Calculated properties

We ran ωB97X-D3(BJ) on the insertion SiCl(CH$_3$)$_3$(g) + SiH$_2$(g) → CH$_3$SiH$_2$SiCl(CH$_3$)CH$_3$(g) and found that its activation entropy at 298 K and 1 bar relative to the separated reactants on the singlet surface is -163.1 J/(mol K) and its ZPE contribution to ΔH‡ relative to the separated reactants on the singlet surface is 12.7 kJ mol⁻¹. When the gas-phase ligand exchange MoCl5 + SiH3N(CH3)2 → Mo(N(CH3)2)Cl4 + SiH3Cl is calculated with ωB97X-D3(BJ), the activation entropy ΔS‡ at 298 K and 1 bar for the doublet pathway from isolated reactants is -218.5 J/(mol K) and the ZPE contribution to ΔH‡ relative to the separated reactants on the doublet surface is 10.6 kJ mol⁻¹. We ran ωB97X-D3(BJ) on the gas-phase reaction Si(CH3)2(N(CH3)2)2 + Si(OH)(NH2)3 → Si(CH3)2(N(CH3)2)(OSi(NH2)3) + HN(CH3)2 (second reactant: a molecular model of a silanol on nitride; surface modeled: silicon nitride) and found that its activation entropy at 298 K and 1 bar relative to the separated reactants on the singlet surface is -220.7 J/(mol K) and its ZPE contribution to ΔH‡ relative to the separated reactants on the singlet surface is 11.6 kJ mol⁻¹. When the gas-phase protolysis Rh(acac)3 + HI → Rh(acac)2I + Hacac (Hacac: acetylacetone (enol), acac: acetylacetonate) is calculated with ωB97X-D3(BJ), the activation entropy at 298 K and 1 bar relative to the separated reactants on the singlet surface is -143.7 J/(mol K) and the ZPE contribution to ΔH‡ relative to the separated reactants on the singlet surface is 14.0 kJ mol⁻¹. We ran ωB97X-D3(BJ) on the gas-phase reaction MoH2Cp2 + Si(NH2)3 → MoHCp2 + SiH(NH2)3 (second reactant: a molecular model of a K centre, which is a threefold Si with an unpaired electron; surface modeled: silicon nitride) and found that its activation entropy ΔS‡ at 298 K and 1 bar for the doublet pathway from isolated reactants is -176.3 J/(mol K) and its ZPE contribution to ΔH‡ relative to the separated reactants on the doublet surface is 4.0 kJ mol⁻¹. When the gas-phase oxidative addition Ir(CH2CHCH2)(CO)3 + H2O → IrH(CH2CHCH2)(OH)(CO)3 is calculated with ωB97X-D3(BJ), the activation entropy at 298 K and 1 bar relative to the separated reactants on the singlet surface is -136.4 J/(mol K) and the ZPE contribution to ΔH‡ relative to the separated reactants on the singlet surface is -3.3 kJ mol⁻¹. When the gas-phase oxidative addition Rh(C2H4)2(acac) + H2 → RhH2(C2H4)2(acac) (acac: acetylacetonate) is calculated with ωB97X-D3(BJ), the activation entropy at 298 K and 1 bar relative to the separated reactants on the singlet surface is -106.2 J/(mol K) and the ZPE contribution to ΔH‡ relative to the separated reactants on the singlet surface is 10.9 kJ mol⁻¹. We ran ωB97X-D3(BJ) on TaCl$_5$ + CH$_3$CH(CH$_3$)OH → Ta(CH$_3$CH(CH$_3$)O)Cl$_4$ + HCl (protonolysis, gas phase) and found that its activation entropy at 298 K and 1 bar relative to the separated reactants on the singlet surface is -178.1 J/(mol K) and its ZPE contribution to ΔH‡ relative to the separated reactants on the singlet surface is -9.2 kJ mol⁻¹. When the gas-phase reaction Hf(CH3O)(MeCp)2(CH3) + HOSiH2OSiH2OH → Hf(OSiH2OSiH2OH)(CH3O)(MeCp)(CH3) + MeCpH (second reactant: a molecular model of a pair of neighbouring silanols; surface modeled: silica; MeCpH: 1-methylcyclopentadiene) is calculated with ωB97X-D3(BJ), the activation entropy at 298 K and 1 bar relative to the separated reactants on the singlet surface is -220.4 J/(mol K) and the ZPE contribution to ΔH‡ relative to the separated reactants on the singlet surface is -8.4 kJ mol⁻¹. When SiH$_2$Cl$_2$ + HN(CH$_3$)$_2$ → SiHCl$_2$N(CH$_3$)$_2$ + H$_2$ (gas-phase protonolysis) is calculated with ωB97X-D3(BJ), the activation entropy at 298 K and 1 bar relative to the separated reactants on the singlet surface is -169.8 J/(mol K) and the ZPE contribution to ΔH‡ relative to the separated reactants on the singlet surface is -7.0 kJ mol⁻¹. We ran ωB97X-D3(BJ) on the gas-phase oxidative addition Ir(acac)(CO) + N2H4 → Ir(acac)(NH2)2(CO) (acac: acetylacetonate) (remark: spin-contaminated) and found that its activation entropy at 298 K and 1 bar relative to the separated reactants on the singlet surface is -164.7 J/(mol K) and its ZPE contribution to ΔH‡ relative to the separated reactants on the singlet surface is -6.2 kJ mol⁻¹. When the gas-phase ligand-exchange reaction MoO$_2$Br$_2$ + SiCl$_4$ → MoO$_2$BrCl + SiBrCl$_3$ is calculated with ωB97X-D3(BJ), the activation entropy at 298 K and 1 bar relative to the separated reactants on the singlet surface is -174.3 J/(mol K) and the ZPE contribution to ΔH‡ relative to the separated reactants on the singlet surface is 1.5 kJ mol⁻¹. When the gas-phase silylation GaF3 + SiH4 → Ga(SiH3)F2 + HF is calculated with ωB97X-D3(BJ), the activation entropy at 298 K and 1 bar relative to the separated reactants on the singlet surface is -122.7 J/(mol K) and the ZPE contribution to ΔH‡ relative to the separated reactants on the singlet surface is -2.6 kJ mol⁻¹. We ran ωB97X-D3(BJ) on the gas-phase protolysis Rh(CH2CHCHCH2)Cp + N2H4 → Rh(CH2CHCHCH2)(NH2NH) + CpH and found that its activation entropy at 298 K and 1 bar relative to the separated reactants on the singlet surface is -181.0 J/(mol K) and its ZPE contribution to ΔH‡ relative to the separated reactants on the singlet surface is -9.1 kJ mol⁻¹. When the gas-phase reaction MoOF4 + C6H5OH → MoO(OC6H5)F3 + HF (second reactant: a molecular model of a phenolic hydroxyl; surface modeled: an oxidised carbon mask, or a resist) is calculated with ωB97X-D3(BJ), the activation entropy at 298 K and 1 bar relative to the separated reactants on the singlet surface is -172.3 J/(mol K) and the ZPE contribution to ΔH‡ relative to the separated reactants on the singlet surface is -6.3 kJ mol⁻¹. We ran ωB97X-D3(BJ) on the gas-phase reaction Si(CH3)3(N(CH3)2) + Si(CH3)(OSiH3)3 → Si(CH3)4 + Si(OSiH3)3(N(CH3)2) (second reactant: a molecular model of a methyl; surface modeled: a low-k organosilicate) and found that its activation entropy at 298 K and 1 bar relative to the separated reactants on the singlet surface is -251.0 J/(mol K) and its ZPE contribution to ΔH‡ relative to the separated reactants on the singlet surface is 14.8 kJ mol⁻¹. We ran ωB97X-D3(BJ) on the gas-phase oxygen transfer PtCl2(CO) + N2O → PtOCl2(CO) + N2 and found that its activation entropy at 298 K and 1 bar relative to the separated reactants on the singlet surface is -132.5 J/(mol K) and its ZPE contribution to ΔH‡ relative to the separated reactants on the singlet surface is -6.4 kJ mol⁻¹. When the gas-phase reaction Ru(C2H5)Cp(CO)2 + Si(OH)(NH2)3 → Ru(OSi(NH2)3)(C2H5)(CO)2 + CpH (second reactant: a molecular model of a silanol on nitride; surface modeled: silicon nitride) is calculated with ωB97X-D3(BJ) (remark: another of the model's groups binds in the highest saddle, which may lie too low), the activation entropy at 298 K and 1 bar relative to the separated reactants on the singlet surface is -221.7 J/(mol K) and the ZPE contribution to ΔH‡ relative to the separated reactants on the singlet surface is -4.0 kJ mol⁻¹. We ran ωB97X-D3(BJ) on the gas-phase reaction of MoOCl$_3$ with SiH$_3$N(CH$_3$)$_2$ to give MoO(N(CH$_3$)$_2$)Cl$_2$ and SiH$_3$Cl and found that its activation entropy ΔS‡ at 298 K and 1 bar for the doublet pathway from isolated reactants is -202.4 J/(mol K) and its ZPE contribution to ΔH‡ relative to the separated reactants on the doublet surface is 5.1 kJ mol⁻¹. We ran ωB97X-D3(BJ) on the gas-phase reaction MoCl5 + cyclo[NHSiH2NHSiH2] → Mo(cyclo[NSiH2NHSiH2])Cl4 + HCl (second reactant: a molecular model of a silazane ring of two Si; surface modeled: silicon nitride) (remark: a structure keeps a stray imaginary mode) and found that its activation entropy ΔS‡ at 298 K and 1 bar for the doublet pathway from isolated reactants is -184.8 J/(mol K) and its ZPE contribution to ΔH‡ relative to the separated reactants on the doublet surface is -9.2 kJ mol⁻¹. When the gas-phase protolysis MoO2Br2 + HCOOH → MoO2(HCOO)Br + HBr is calculated with ωB97X-D3(BJ), the activation entropy at 298 K and 1 bar relative to the separated reactants on the singlet surface is -170.6 J/(mol K) and the ZPE contribution to ΔH‡ relative to the separated reactants on the singlet surface is -8.4 kJ mol⁻¹. When the gas-phase abstraction Ir(MeCp)(chd) + H → Ir(cyclo[C(CH2)CHCHCHCH])(chd) + H2 (chd: 1,3-cyclohexadiene) is calculated with ωB97X-D3(BJ), the activation entropy ΔS‡ at 298 K and 1 bar for the doublet pathway from isolated reactants is -96.9 J/(mol K) and the ZPE contribution to ΔH‡ relative to the separated reactants on the doublet surface is -6.8 kJ mol⁻¹. When the gas-phase oxidative addition RhCp(CO) + CH3OH → RhH(CH3O)Cp(CO) is calculated with ωB97X-D3(BJ), the activation entropy at 298 K and 1 bar relative to the separated reactants on the singlet surface is -175.9 J/(mol K) and the ZPE contribution to ΔH‡ relative to the separated reactants on the singlet surface is -2.8 kJ mol⁻¹. We ran ωB97X-D3(BJ) on the gas-phase ligand exchange Ti(N(CH3)2)4 + Al(CH3)3 → Ti(N(CH3)2)3(CH3) + Al(N(CH3)2)(CH3)2 and found that its activation entropy at 298 K and 1 bar relative to the separated reactants on the singlet surface is -212.3 J/(mol K) and its ZPE contribution to ΔH‡ relative to the separated reactants on the singlet surface is 10.2 kJ mol⁻¹. When the gas-phase addition of SiH$_4$ to MoOCl$_3$ to form Mo(SiH$_3$)(OH)Cl$_3$ is calculated with ωB97X-D3(BJ), the activation entropy ΔS‡ at 298 K and 1 bar for the doublet pathway from isolated reactants is -161.7 J/(mol K) and the ZPE contribution to ΔH‡ relative to the separated reactants on the doublet surface is 2.0 kJ mol⁻¹. When the gas-phase oxidative addition MoCp2 + H2 → MoH2Cp2 is calculated with ωB97X-D3(BJ), the S(TS) − S(separated reactants) at 298 K and 1 bar on the triplet path is -106.0 J/(mol K) and the change in zero-point energy on going from the free reactants to the triplet transition state is 9.8 kJ mol⁻¹. When the gas-phase abstraction BCl3 + SiH3 → BCl2 + SiH3Cl is calculated with ωB97X-D3(BJ), the activation entropy ΔS‡ at 298 K and 1 bar for the doublet pathway from isolated reactants is -141.0 J/(mol K) and the ZPE contribution to ΔH‡ relative to the separated reactants on the doublet surface is 8.4 kJ mol⁻¹. When the gas-phase reaction Ru(cyclo[CHCHCHCHN])(EtCp) + SiH(NH2)3 → RuH(EtCp) + Si(NH2)3(cyclo[NCHCHCHCH]) (second reactant: a molecular model of a hydride on nitride; surface modeled: silicon nitride) is calculated with ωB97X-D3(BJ) (remark: another of the model's groups binds in the highest saddle, which may lie too low), the activation entropy at 298 K and 1 bar relative to the separated reactants on the singlet surface is -197.8 J/(mol K) and the ZPE contribution to ΔH‡ relative to the separated reactants on the singlet surface is 6.4 kJ mol⁻¹. We ran ωB97X-D3(BJ) on the gas-phase reaction Hf(MeCp)2(CH3)2 + Si(OH)(NH2)3 → Hf(OSi(NH2)3)(MeCp)(CH3)2 + MeCpH (second reactant: a molecular model of a silanol on nitride; surface modeled: silicon nitride; MeCpH: 1-methylcyclopentadiene) and found that its activation entropy at 298 K and 1 bar relative to the separated reactants on the singlet surface is -198.7 J/(mol K) and its ZPE contribution to ΔH‡ relative to the separated reactants on the singlet surface is -11.4 kJ mol⁻¹. When the gas-phase ligand exchange Rh(acac)(cod) + Si2H6 → RhH(cod) + CH3C(O)CHC(CH3)OSiH2SiH3 (acac: acetylacetonate, cod: 1,5-cyclooctadiene) is calculated with ωB97X-D3(BJ), the activation entropy at 298 K and 1 bar relative to the separated reactants on the singlet surface is -166.2 J/(mol K) and the ZPE contribution to ΔH‡ relative to the separated reactants on the singlet surface is 5.2 kJ mol⁻¹. We ran ωB97X-D3(BJ) on the gas-phase protolysis MoO2Br2 + (CH3)2NNH2 → MoO2(CH3N(CH3)NH)Br + HBr and found that its activation entropy at 298 K and 1 bar relative to the separated reactants on the singlet surface is -196.3 J/(mol K) and its ZPE contribution to ΔH‡ relative to the separated reactants on the singlet surface is -1.9 kJ mol⁻¹. We ran ωB97X-D3(BJ) on the gas-phase addition Nb((CH3)3CN)(N(CH3)2)3 + SiH4 → NbH(SiH3NC(CH3)3)(N(CH3)2)3 and found that its activation entropy at 298 K and 1 bar relative to the separated reactants on the singlet surface is -168.9 J/(mol K) and its ZPE contribution to ΔH‡ relative to the separated reactants on the singlet surface is 11.8 kJ mol⁻¹.